crystal	space group	functional	cell volume per atom [Å3/atom]
ScZr2V	Pmm2	GGA-PBE	21.2